DFT results

When LaBiAl2O6 (space group P-3m1, no. 164) is calculated with SevenNet-0 (machine-learned potential), the isotropic shear modulus μ (Hill approximation) is 27.17 GPa, the aggregate Young's modulus Y (VRH) is 77.03 GPa, the single-crystal elastic constant C11 is 155.8 GPa, the single-crystal elastic constant C12 is 151.2 GPa, the single-crystal elastic constant C13 is 142.6 GPa and the single-crystal elastic constant C33 is 249.1 GPa.
When TiCuAl2 (space group P4/mmm, no. 123) is calculated with SevenNet-0 (machine-learned potential), the isotropic shear modulus μ (Hill approximation) is 39.39 GPa, the aggregate Young's modulus Y (VRH) is 106.6 GPa, the single-crystal elastic constant C11 is 157.9 GPa, the single-crystal elastic constant C12 is 97.19 GPa, the single-crystal elastic constant C13 is 101.8 GPa and the single-crystal elastic constant C33 is 171.4 GPa.
We ran PET-MAD-S 1.6 (machine-learned potential) on LaZn3Si2 (space group P6/mmm) and found that its isotropic shear modulus μ (Hill approximation) is 27.69 GPa, its aggregate Young's modulus Y (VRH) is 74.94 GPa, its single-crystal elastic constant C11 is 124.3 GPa, its single-crystal elastic constant C12 is 64.75 GPa, its single-crystal elastic constant C13 is 60.73 GPa and its single-crystal elastic constant C33 is 146.1 GPa.
We ran PET-OMat-S (machine-learned potential) on AlCo6P4 (space group P-6m2, no. 187) and found that its isotropic shear modulus μ (Hill approximation) is 78.34 GPa, its aggregate Young's modulus Y (VRH) is 208.6 GPa, its single-crystal elastic constant C11 is 338.8 GPa, its single-crystal elastic constant C12 is 140.9 GPa, its single-crystal elastic constant C13 is 154.9 GPa and its single-crystal elastic constant C33 is 281.8 GPa.